Within hybrid DFT (HSE06), Ga_Si-V_C in 4H-silicon carbide (4H polytype, charge 0, spin 1/2, on the hexagonal site of Si and the quasi-cubic site of C, about Cs symmetry, nucleus: C with 4 Si at 1.87 to 1.89 Å, 4.88 Å from the atom with the most spin, mean of 2 alike) is found to have an A_iso(¹³C) of 24.6 MHz, a b(¹³C) (where A∥ = a + 2b) of 2.89 MHz, an integrated spin magnetization in the atom's Voronoi volume of 0.033 electrons, a s-orbital spin population in the atom's PAW sphere of 0.004 electrons and a site-projected net spin of p character (PAW sphere) of 0.014 electrons. S_C in cubic diamond (carbon) (charge -1, spin 1/2, about C2v symmetry, nucleus: C with 4 C at 1.52 to 1.55 Å, 3.75 Å from the atom with the most spin, mean of 4 alike) was studied in DD-PBE0 on HSE06 geometries (remark: probably depends on the cell's size), where its A_iso(¹³C) equals 26.0 MHz, its b(¹³C) (where A∥ = a + 2b) equals 1.01 MHz and its integrated spin magnetization in the atom's Voronoi volume equals 0.012 electrons. C on O's site next to Sc on Hf's site in HfO2 (Pca21) (charge 0, spin 1/2, on the O site with 3 Hf at a mean 2.10 Å, about C1 symmetry, nucleus: C with 1 O at 1.42 Å, 1 Sc at 2.21 Å and 3 Hf at 2.21 to 2.75 Å, part of the defect and with the most spin) was studied in hybrid DFT (HSE06) (remark: this charge is never the stable one; the electron may be partly the host's own), where its A_iso(¹³C) equals 37.7 MHz, its b(¹³C) (where A∥ = a + 2b) equals 56.7 MHz, its integrated spin magnetization in the atom's Voronoi volume equals 0.621 electrons, its s-orbital spin population in the atom's PAW sphere equals 0.016 electrons and its site-projected net spin of p character (PAW sphere) equals 0.301 electrons.